Computed values

PBE0-D3(BJ)/SMD//B3LYP-D4 with no outer waters and a literature proton hydration energy run on the aqueous equilibrium [Bi(NH3)2(H2O)6]³⁺ ⇌ [Bi(NH3)2(OH)(H2O)3]²⁺ + 2 H2O + H⁺ (remark: the same calculation in ωB97M-V/SMD missed its lab check; the method's mean absolute error on like measurements is 4.1 log units) finished: −log K_a at 25 °C = -2.4
DLPNO-CCSD(T)/CBS//B3LYP-D4 plus ωB97M-V/SMD solvation with no outer waters and a literature proton hydration energy run on reaction C5H12NO2S⁺(aq) ⇌ C5H11NO2S(aq) + H⁺(aq), ligand, in any protonation state: L-methioninate (remark: the same calculation in ωB97M-V/SMD missed its lab check; the method's mean absolute error on like measurements is 3.2 log units) finished: −log K_a at 25 °C = 2.7
ωB97M-V/SMD//B3LYP-D4 with 12 explicit outer waters run on acid–base equilibrium [Ga(C3H4N2)(H2O)5]³⁺ ⇌ H⁺ + [Ga(C3H4N2)(OH)(H2O)4]²⁺ in aqueous medium, ligand, in any protonation state: pyrazole (remark: this method missed its lab check; the method's mean absolute error on like measurements is 1.6 log units) finished: −log K_a at 25 °C = 2.5, standard Gibbs free energy change for the reaction at 25 °C = 14.2 kJ/mol
ωB97M-V/C-PCM//B3LYP-D4 with no outer waters and a literature proton hydration energy run on the aqueous equilibrium [Sn(HO2)(OH)3(H2O)2] ⇌ [Sn(HO2)(OH)4(H2O)]⁻ + H⁺, ligand, in any protonation state: peroxide (remark: the same calculation in ωB97M-V/SMD missed its lab check) finished: −log K_a at 25 °C = 2.7
ωB97M-V/SMD//B3LYP-D4 with 12 explicit outer waters run on ionization of [Cu(OH)3(H2O)] in water to its conjugate base [Cu(OH)4]⁻ and H⁺ (remark: this method missed its lab check; the method's mean absolute error on like measurements is 1.6 log units) finished: −log K_a at 25 °C = 4.6, standard Gibbs free energy change for the reaction at 25 °C = 26.2 kJ/mol
ωB97M-V/SMD//B3LYP-D4 with 12 explicit outer waters plus a DLPNO-CCSD(T) correction found without them run on ionization of [Ag(OH)(H2O)] in water to its conjugate base [Ag(OH)2]⁻ and H⁺ (remark: the same calculation in ωB97M-V/SMD missed its lab check; the method's mean absolute error on like measurements is 1.9 log units) finished: −log K_a at 25 °C = 10.8
ωB97M-V/SMD//B3LYP-D4 with no outer waters and a literature proton hydration energy run on [Zr(OH)3(H2O)3]⁺(aq) = [Zr(OH)4(H2O)2](aq) + H⁺(aq) (remark: this method missed its lab check; the method's mean absolute error on like measurements is 4.1 log units) finished: −log K_a at 25 °C = 3.2, standard Gibbs free energy change for the reaction at 25 °C = 18.2 kJ/mol
ωB97M-V/C-PCM//B3LYP-D4 with no outer waters and a literature proton hydration energy run on reaction [Ru(C6H5N3)(H2O)5]²⁺ ⇌ [Ru(C6H4N3)(H2O)5]⁺ + H⁺ in aqueous solution, ligand, in any protonation state: benzotriazole (remark: the same calculation in ωB97M-V/SMD missed its lab check) finished: −log K_a at 25 °C = -0.2
r2SCAN-D4/SMD//B3LYP-D4 with no outer waters and a literature proton hydration energy run on the aqueous equilibrium C3H8NO3⁺ ⇌ C3H7NO3 + H⁺, ligand, in any protonation state: L-serinate (remark: the same calculation in ωB97M-V/SMD missed its lab check; the method's mean absolute error on like measurements is 3.4 log units) finished: −log K_a at 25 °C = 1.1
r2SCAN-D4/SMD//B3LYP-D4 with no outer waters and a literature proton hydration energy run on dissociation of C6H8O7 into H⁺ and C6H7O7⁻ in aqueous solution, ligand, in any protonation state: citrate (remark: the same calculation in ωB97M-V/SMD missed its lab check; the method's mean absolute error on like measurements is 3.4 log units) finished: −log K_a at 25 °C = 4.2
r2SCAN-D4/SMD//B3LYP-D4 with 12 explicit outer waters run on reaction [Ge(OH)4] + H2O ⇌ [Ge(OH)5]⁻ + H⁺ in aqueous solution (remark: the same calculation in ωB97M-V/SMD missed its lab check; the method's mean absolute error on like measurements is 2.6 log units) finished: −log K_a at 25 °C = 6.7
LC-ωPBE-D3(BJ)/SMD//B3LYP-D4 with no outer waters and a literature proton hydration energy run on the aqueous equilibrium C6H6O2 ⇌ C6H5O2⁻ + H⁺, ligand, in any protonation state: catecholate (remark: the same calculation in ωB97M-V/SMD missed its lab check; the method's mean absolute error on like measurements is 3.8 log units) finished: −log K_a at 25 °C = 14.3